First-principles data

BaPbHgO2Cl2 [Cm, No. 8]; PBEsol (remark: without LO-TO splitting); top optical phonon 578 cm-1